Computed values

formula; symmetry; system; functional; remark; substitution energy [eV]
MgCd₂HgS₄; Pm; Bi_Mg defect, sublattice concentration 1/4; r2SCAN+rVV10; -; 4.19
In3AlAs2Sb2; Cm; Si substituting for Sb (site 1 of 4), 1 in 8; DFT-PBEsol; -; 0.96
SrAg₅; F4̄3m; Zr_Sr defect, sublattice concentration 1/4; DFT-r2SCAN; -; 1.45
wurtzite AlN; P6₃mc; Br_N defect, sublattice concentration 1/36; r2SCAN+D3(BJ)-ATM; -; 9.87
NaGaTe₂; I4̄2d; Bi_Te defect, sublattice concentration 1/16; PET-OMat-S (machine-learned potential); -; 1.72
BaRhCu₂; R3m; Sr_Ba defect, sublattice concentration 1/8; vdW-DF3-opt2; doubtful: it includes the strain energy of another functional's geometry; -0.05
Hf₂InC; R3m; Nb_Hf defect (site 1 of 2), sublattice concentration 1/14; MACE-MPA-0 (machine-learned potential); -; 0.54
Nb₂Pd₉Bi; P4/mmm; Ta_Nb defect, sublattice concentration 1/4; r2SCAN-L; doubtful: it includes the strain energy of another functional's geometry; -0.17
Sc₂NbPt₉; P4/mmm; Ni_Pt defect (site 2 of 4), sublattice concentration 1/18; DFT-HSE06; -; 0.96
TaSi₃C₄; Amm2; Sc_Ta defect, sublattice concentration 1/4; DFT-r2SCAN; -; -1.56
HfNiAuAl; P3̄m1; Ta_Hf defect, sublattice concentration 1/8; optB88-vdW; doubtful: it includes the strain energy of another functional's geometry; 1.36
Ga₇P₃As₄; R3; Se_As defect (site 2 of 2), sublattice concentration 1/8; vdW-DF2; doubtful: it includes the strain energy of another functional's geometry; 0.22